[r²SCAN] amorphous Ga-Zn oxide (Ga:Zn = 1:5), O atom (bonded to 4 Zn; 3.16 Å from the defect) at an O vacancy holding one H (charge -1; as H on metal; the missing O was bonded to 1 Ga and 3 Zn; nearest metals Ga at 1.6 Å, Zn at 1.8 Å, Zn at 2.1 Å, Zn at 2.7 Å and Ga at 3.2 Å) (remark: not checked against measurements; a learned potential made the glass; metals trap two of the electrons, and in HSE06 such forms are almost never as stable as charge +1; without the cell's charged background, about 0.2 eV higher per unit of positive charge; with the core hole its sign may differ): O 1s binding energy shift in the initial-state approximation, relative to the O mean in the pristine film = -0.14 eV, change in the atom's initial-state O 1s binding energy on introducing the defect = 0.07 eV
[r²SCAN] amorphous In-Ga-O with In:Ga = 1:5, O atom (bonded to 3 Ga; 2.37 Å from the defect) at an O vacancy with one H 4.1 Å away (charge +1; as H on metal; the missing O was bonded to 3 Ga; the metals nearest to the vacant site are Ga at 2.2 Å, Ga at 2.6 Å, Ga at 2.9 Å, Ga at 3.1 Å and Ga at 3.1 Å) (remark: not checked against measurements; a learned potential made the glass; without the cell's charged background, about 0.2 eV higher per unit of positive charge; with the core hole its sign may differ): O 1s binding energy shift in the initial-state approximation, relative to the O mean in the pristine film = -0.09 eV, change in the atom's initial-state O 1s binding energy on introducing the defect = -0.14 eV
[r²SCAN] amorphous In-Ga-Zn oxide (In:Ga:Zn = 2:3:1), O atom (bonded to 2 In and 1 Ga; 2.49 Å from the defect) at an O vacancy (charge +2; the missing O was bonded to 1 In, 2 Ga and 1 Zn; nearest metals Zn at 2.2 Å, Ga at 2.3 Å, Ga at 2.3 Å, In at 2.5 Å and Ga at 3.3 Å) (remark: not checked against measurements; a learned potential made the glass; includes a lasting rearrangement of the glass; without the cell's charged background, about 0.2 eV higher per unit of positive charge; with the core hole its sign may differ): O 1s binding energy shift in the initial-state approximation, relative to the O mean in the pristine film = 0.09 eV, change in the atom's initial-state O 1s binding energy on introducing the defect = 0.13 eV
[r²SCAN] amorphous In-Zn-O with In:Zn = 5:1, O atom (bonded to 3 In and 1 Zn; 3.64 Å from the defect) at an O vacancy holding one H (charge +1; as H on metal; the missing O was bonded to 3 In; nearest metals In at 2.0 Å, In at 2.3 Å, In at 2.3 Å, Zn at 3.0 Å and In at 3.4 Å) (remark: not checked against measurements; a learned potential made the glass; without the cell's charged background, about 0.2 eV higher per unit of positive charge; with the core hole its sign may differ): O 1s binding energy shift in the initial-state approximation, relative to the O mean in the pristine film = 0.65 eV, change in the atom's initial-state O 1s binding energy on introducing the defect = 0.06 eV
[r²SCAN] amorphous In-Ga-Zn oxide (In:Ga:Zn = 1:4:1), O atom (bonded to 3 Ga; 2.59 Å from the defect) at interstitial H (charge -1; as a hydroxyl; nearest metals Ga at 2.4 Å, In at 2.7 Å, Ga at 3.0 Å, Ga at 3.3 Å and Ga at 3.4 Å) (remark: not checked against measurements; a learned potential made the glass; metals trap two of the electrons, and in HSE06 such forms are almost never as stable as charge +1; includes a lasting rearrangement of the glass; without the cell's charged background, about 0.2 eV higher per unit of positive charge; with the core hole its sign may differ): O 1s binding energy shift in the initial-state approximation, relative to the O mean in the pristine film = -0.23 eV, change in the atom's initial-state O 1s binding energy on introducing the defect = 0.12 eV
[PBEsol on r2SCAN geometries] amorphous Al2O3 film with TaN(001) top and bottom electrodes, model's only O atom bonded to one Al and one Ta in the amorphous Al2O3 in a stack (remark: atoms' shifts narrowly missed their lab check; one small model of the interface; the stack has a lower, rebuilt form; the shift's zero is unsure by a few tenths of an eV): initial-state O 1s binding-energy shift (relative to the mean line 3 to 5.5 Å from the metal in the amorphous Al2O3) = -0.72 eV
[r²SCAN] amorphous In-Zn oxide (In:Zn = 1:3), O atom (bonded to 1 In and 3 Zn; 3.37 Å from the defect) at interstitial H (charge -1; as a hydroxyl; nearest metals In at 2.6 Å, Zn at 2.7 Å, In at 2.7 Å, Zn at 2.9 Å and Zn at 2.9 Å) (remark: not checked against measurements; a learned potential made the glass; it may ionize in a larger cell; metals trap two of the electrons, and in HSE06 such forms are almost never as stable as charge +1; includes a lasting rearrangement of the glass; without the cell's charged background, about 0.2 eV higher per unit of positive charge; with the core hole its sign may differ): O 1s binding energy shift in the initial-state approximation, relative to the O mean in the pristine film = -0.20 eV, change in the atom's initial-state O 1s binding energy on introducing the defect = -0.43 eV
[r²SCAN] amorphous Ga-Zn-O with Ga:Zn = 5:1, O atom (bonded to 3 Ga and 1 Zn; 3.04 Å from the defect) at an O vacancy holding one H (charge -1; as H on metal; the missing O was bonded to 3 Ga and 1 Zn; nearest metals Ga at 1.6 Å, Ga at 1.7 Å, Ga at 2.3 Å, Zn at 2.6 Å and Ga at 3.4 Å) (remark: not checked against measurements; a learned potential made the glass; metals trap two of the electrons; without the cell's charged background, about 0.2 eV higher per unit of positive charge; with the core hole its sign may differ): O 1s binding energy shift in the initial-state approximation, relative to the O mean in the pristine film = -0.11 eV, change in the atom's initial-state O 1s binding energy on introducing the defect = -0.17 eV
[r²SCAN] a-InGaZnO4, O atom (bonded to 1 Ga and 2 Zn; 3.14 Å from the defect) at an O vacancy with one H 2.2 Å away (charge -1; as H on metal; the missing O was bonded to 1 Ga and 2 Zn; the metals nearest to the vacant site are Zn at 1.6 Å, Ga at 1.7 Å, Zn at 1.7 Å, Zn at 2.7 Å and Zn at 3.3 Å) (remark: not checked against measurements; a learned potential made the glass; it may ionize in a larger cell; metals trap two of the electrons, and in HSE06 such forms are almost never as stable as charge +1; without the cell's charged background, about 0.2 eV higher per unit of positive charge; with the core hole its sign may differ): O 1s binding energy shift in the initial-state approximation, relative to the O mean in the pristine film = -0.29 eV, change in the atom's initial-state O 1s binding energy on introducing the defect = 0.12 eV
[r²SCAN] amorphous Ga-Zn-O with Ga:Zn = 2:1, O atom (bonded to 3 Ga and 1 Zn; to 3 Ga without the defect; 2.80 Å from the defect) at an O vacancy (charge +2; the missing O was bonded to 2 Ga and 1 Zn; nearest metals Ga at 1.9 Å, Ga at 2.0 Å, Zn at 2.0 Å, Zn at 3.2 Å and Ga at 3.3 Å) (remark: not checked against measurements; a learned potential made the glass; includes a lasting rearrangement of the glass; without the cell's charged background, about 0.2 eV higher per unit of positive charge; with the core hole its sign may differ): O 1s binding energy shift in the initial-state approximation, relative to the O mean in the pristine film = 0.59 eV, change in the atom's initial-state O 1s binding energy on introducing the defect = -0.32 eV
[r²SCAN] In-Ga-Zn oxide (amorphous, 3:1:1 metal atomic ratio), O atom (bonded to 3 In and 1 Ga; 2.74 Å from the defect) at interstitial H (charge -1; as a hydroxyl; nearest metals In at 2.4 Å, In at 2.7 Å, In at 2.7 Å, In at 3.0 Å and Ga at 3.2 Å) (remark: not checked against measurements; a learned potential made the glass; the structure isn't a minimum in HSE06; it may ionize in a larger cell; metals trap two of the electrons, and in HSE06 such forms are almost never as stable as charge +1; without the cell's charged background, about 0.2 eV higher per unit of positive charge; with the core hole its sign may differ): O 1s binding energy shift in the initial-state approximation, relative to the O mean in the pristine film = 0.35 eV, change in the atom's initial-state O 1s binding energy on introducing the defect = 0.10 eV
[r²SCAN] amorphous In-Ga oxide (In:Ga = 1:1), O atom (bonded to 3 In and 1 Ga; 2.89 Å from the defect) at an O vacancy with one H 2.1 Å away (charge -1; as H on metal; the missing O was bonded to 2 In and 1 Ga; the metals nearest to the vacant site are Ga at 1.6 Å, In at 2.0 Å, In at 2.2 Å, In at 3.7 Å and Ga at 3.7 Å) (remark: not checked against measurements; a learned potential made the glass; it may ionize in a larger cell; metals trap two of the electrons, and in HSE06 such forms are almost never as stable as charge +1; without the cell's charged background, about 0.2 eV higher per unit of positive charge; with the core hole its sign may differ): O 1s binding energy shift in the initial-state approximation, relative to the O mean in the pristine film = 0.50 eV, change in the atom's initial-state O 1s binding energy on introducing the defect = -0.13 eV
[r²SCAN] In-Ga-Zn oxide (amorphous, 3:1:2 metal atomic ratio), O atom (bonded to 3 In and 1 Zn; to 2 In and 1 Zn without the defect; 2.72 Å from the defect) at an O vacancy holding two H (charge +2; as one H on metal and a hydroxyl; the missing O was bonded to 4 In; nearest metals In at 2.1 Å, In at 2.3 Å, In at 2.3 Å, In at 2.6 Å and Ga at 3.5 Å) (remark: not checked against measurements; a learned potential made the glass; without the cell's charged background, about 0.2 eV higher per unit of positive charge; with the core hole its sign may differ): O 1s binding energy shift in the initial-state approximation, relative to the O mean in the pristine film = -0.02 eV, change in the atom's initial-state O 1s binding energy on introducing the defect = 0.41 eV
[r²SCAN] In-Ga-Zn oxide (amorphous, 1:1:4 metal atomic ratio), O atom (bonded to 2 Ga and 1 Zn; 3.00 Å from the defect) at interstitial H (charge -1; as a hydroxyl; nearest metals Zn at 2.3 Å, Zn at 2.5 Å, Zn at 2.5 Å, Zn at 2.6 Å and Zn at 2.9 Å) (remark: not checked against measurements; a learned potential made the glass; metals trap two of the electrons, and in HSE06 such forms are almost never as stable as charge +1; includes a lasting rearrangement of the glass; without the cell's charged background, about 0.2 eV higher per unit of positive charge; with the core hole its sign may differ): O 1s binding energy shift in the initial-state approximation, relative to the O mean in the pristine film = 0.15 eV, change in the atom's initial-state O 1s binding energy on introducing the defect = -0.23 eV
[r²SCAN] In-Ga-Zn oxide (amorphous, 4:1:1 metal atomic ratio), O atom (bonded to 2 In and 1 Ga; 3.68 Å from the defect) at interstitial H (charge -1; as a hydroxyl; nearest metals Zn at 2.4 Å, In at 2.6 Å, In at 2.7 Å, In at 3.0 Å and In at 3.3 Å) (remark: not checked against measurements; a learned potential made the glass; metals trap two of the electrons, and in HSE06 such forms are almost never as stable as charge +1; includes a lasting rearrangement of the glass; without the cell's charged background, about 0.2 eV higher per unit of positive charge; with the core hole its sign may differ): O 1s binding energy shift in the initial-state approximation, relative to the O mean in the pristine film = -0.03 eV, change in the atom's initial-state O 1s binding energy on introducing the defect = -0.08 eV
[r²SCAN] amorphous In-Ga-O with In:Ga = 1:2, O atom (bonded to 3 Ga; 2.75 Å from the defect) at an O vacancy holding one H (charge -1; as H on metal; the missing O was bonded to 2 In and 1 Ga; nearest metals Ga at 1.6 Å, In at 2.4 Å, In at 2.5 Å, Ga at 3.2 Å and Ga at 3.4 Å) (remark: not checked against measurements; a learned potential made the glass; metals trap two of the electrons, and in HSE06 such forms are almost never as stable as charge +1; includes a lasting rearrangement of the glass; without the cell's charged background, about 0.2 eV higher per unit of positive charge; with the core hole its sign may differ): O 1s binding energy shift in the initial-state approximation, relative to the O mean in the pristine film = 0.73 eV, change in the atom's initial-state O 1s binding energy on introducing the defect = 0.08 eV
[r²SCAN] amorphous In2O3, O atom (bonded to 4 In; 2.73 Å from the defect) at an O vacancy holding one H (charge +1; as H on metal; the missing O was bonded to 4 In; nearest metals In at 1.9 Å, In at 2.2 Å, In at 2.2 Å, In at 2.7 Å and In at 3.4 Å) (remark: not checked against measurements; a learned potential made the glass; without the cell's charged background, about 0.2 eV higher per unit of positive charge; with the core hole its sign may differ): O 1s binding energy shift in the initial-state approximation, relative to the O mean in the pristine film = 0.65 eV, change in the atom's initial-state O 1s binding energy on introducing the defect = 0.11 eV
[r²SCAN] In-Ga-Zn oxide (amorphous, 1:1:2 metal atomic ratio), O atom (bonded to 1 In and 2 Ga; 3.73 Å from the defect) at interstitial H (charge +1; as a hydroxyl; nearest metals Ga at 2.5 Å, In at 2.7 Å, Zn at 2.7 Å, Zn at 2.7 Å and Zn at 2.9 Å) (remark: not checked against measurements; a learned potential made the glass; without the cell's charged background, about 0.2 eV higher per unit of positive charge; with the core hole its sign may differ): O 1s binding energy shift in the initial-state approximation, relative to the O mean in the pristine film = 0.59 eV, change in the atom's initial-state O 1s binding energy on introducing the defect = 0.14 eV
[r²SCAN] amorphous In-Zn-O with In:Zn = 1:1, O atom (bonded to 1 In and 3 Zn; 2.91 Å from the defect) at an O vacancy (charge +2; the missing O was bonded to 4 In; nearest metals In at 1.7 Å, In at 2.5 Å, In at 2.7 Å, In at 2.7 Å and Zn at 3.5 Å) (remark: not checked against measurements; a learned potential made the glass; the structure isn't a minimum in HSE06; without the cell's charged background, about 0.2 eV higher per unit of positive charge; with the core hole its sign may differ): O 1s binding energy shift in the initial-state approximation, relative to the O mean in the pristine film = -0.03 eV, change in the atom's initial-state O 1s binding energy on introducing the defect = 0.27 eV
[r²SCAN] amorphous In-Ga-Zn oxide (In:Ga:Zn = 1:2:1), O atom (bonded to 1 In, 2 Ga and 1 Zn; 3.28 Å from the defect) at an O vacancy (charge 0; the missing O was bonded to 2 In, 1 Ga and 1 Zn; nearest metals Zn at 1.7 Å, In at 2.1 Å, In at 2.1 Å, Ga at 2.5 Å and In at 3.3 Å) (remark: not checked against measurements; a learned potential made the glass; with the core hole its sign may differ): O 1s binding energy shift in the initial-state approximation, relative to the O mean in the pristine film = -0.01 eV, change in the atom's initial-state O 1s binding energy on introducing the defect = -0.10 eV
[r²SCAN] In-Ga-Zn oxide (amorphous, 2:1:3 metal atomic ratio), O atom (bonded to 2 In and 2 Zn; 2.92 Å from the defect) at an O vacancy holding one H (charge -1; as H on metal; the missing O was bonded to 1 In and 3 Zn; nearest metals Zn at 2.0 Å, Zn at 2.2 Å, In at 2.2 Å, Zn at 2.4 Å and Zn at 3.2 Å) (remark: not checked against measurements; a learned potential made the glass; it may ionize in a larger cell; metals trap two of the electrons, and in HSE06 such forms are almost never as stable as charge +1; without the cell's charged background, about 0.2 eV higher per unit of positive charge; with the core hole its sign may differ): O 1s binding energy shift in the initial-state approximation, relative to the O mean in the pristine film = -0.21 eV, change in the atom's initial-state O 1s binding energy on introducing the defect = 0.14 eV
[r²SCAN] amorphous In-Ga-O with In:Ga = 3:1, O atom (bonded to 4 In; 3.48 Å from the defect) at interstitial H (charge +1; as a hydroxyl; nearest metals Ga at 2.2 Å, In at 2.6 Å, In at 3.0 Å, Ga at 3.1 Å and In at 3.2 Å) (remark: not checked against measurements; a learned potential made the glass; without the cell's charged background, about 0.2 eV higher per unit of positive charge; with the core hole its sign may differ): O 1s binding energy shift in the initial-state approximation, relative to the O mean in the pristine film = 0.63 eV, change in the atom's initial-state O 1s binding energy on introducing the defect = 0.19 eV
[r²SCAN] In-Ga-Zn oxide (amorphous, 10:1:1 metal atomic ratio), O atom (bonded to 3 In and 1 Zn; 3.13 Å from the defect) at an O vacancy with one H 3.6 Å away (charge -1; as H on metal; the missing O was bonded to 3 In and 1 Zn; the metals nearest to the vacant site are In at 1.7 Å, In at 2.0 Å, In at 2.3 Å, In at 3.5 Å and In at 3.9 Å) (remark: not checked against measurements; a learned potential made the glass; it may ionize in a larger cell; metals trap two of the electrons, and in HSE06 such forms are almost never as stable as charge +1; without the cell's charged background, about 0.2 eV higher per unit of positive charge; with the core hole its sign may differ): O 1s binding energy shift in the initial-state approximation, relative to the O mean in the pristine film = -0.25 eV, change in the atom's initial-state O 1s binding energy on introducing the defect = -0.01 eV
[r²SCAN] amorphous In-Ga-O with In:Ga = 2:1, O atom (bonded to 3 In; 2.75 Å from the defect) at an O vacancy (charge +2; the missing O was bonded to 2 In and 2 Ga; nearest metals In at 2.1 Å, Ga at 2.2 Å, In at 2.2 Å, Ga at 2.5 Å and Ga at 3.7 Å) (remark: not checked against measurements; a learned potential made the glass; without the cell's charged background, about 0.2 eV higher per unit of positive charge; with the core hole its sign may differ): O 1s binding energy shift in the initial-state approximation, relative to the O mean in the pristine film = -0.15 eV, change in the atom's initial-state O 1s binding energy on introducing the defect = 0.52 eV